LaRhF6 (R-3) was studied in DFT (r2SCAN), where its E above hull equals 91 meV/atom, its atomisation energy per atom equals 4.90 eV/atom and its mass density equals 4.77 g/cc.
Within r2SCAN+rVV10, Cs2AgBi (Cmcm) is found to have a conduction-band effective mass of 0.25 m_e.
PuAsOSe2 (Pccm) was studied in DFT (r2SCAN), where its Pu-projected spin moment magnitude from a calculation with spin-orbit coupling equals 3.98 μB and its total spin magnetic moment with spin-orbit coupling equals 4.44 μB per formula unit.
Within DFT (r2SCAN), LaNiRhSnAs (P4/nmm) is found to have an ε_2^inter(0.5 eV) of 33, an ε_2^inter(0.75 eV) of 51, an ε_2^inter(1 eV) of 35, an ε_2^inter(1.25 eV) of 25, an ε_2^inter(1.5 eV) of 22 and an ε_2^inter(2 eV) of 17.